{"compound": "N vacancy in the near-interface region of Si₃N₄ on polar-face Al₀.₂₅Ga₀.₇₅N", "system": "5.0 Å into the amorphous Si3N4 from interface 1, the metal face, (0001), of Al0.25Ga0.75N against Si3N4, at a site bonded to 3 Si", "method": "r²SCAN", "remark": "one site in one model; shallow levels aren't counted; includes a wider rearrangement of the stack; its rebonding leaves an atom further out short of a bond", "lowest-energy charge state with the Fermi level at the Al₀.₂₅Ga₀.₇₅N valence band edge [e]": 3, "q(EF = E_CBM), Al₀.₂₅Ga₀.₇₅N [e]": -1}